Calculated properties

- CH on S's site in free-standing monolayer 1T-HfS2: rev-vdW-DF2 (remark: depends on the cell's size; a carrier spreads over the cell; a lower bound, as the guest's own compounds aren't counted; not checked against measurements) neutral formation energy, Hf-rich, with C from graphite and H from H$_2$ gas 1.27 eV, neutral formation energy, S-rich, with C from graphite and H from H$_2$ gas 3.63 eV
- gas-phase reaction Mo(OiPr)6 + NH3 → Mo(NH2)(OiPr)5 + iPrOH: PBE0-D3(BJ) transition-state imaginary wavenumber (magnitude) 689 cm^-1, TS N-H bond distance (cleaving bond) 1.318 Å, TS Mo-O bond distance (cleaving bond) 2.332 Å, d$_{TS}$(O-H), forming bond 1.126 Å, d$_{TS}$(Mo-N), forming bond 2.187 Å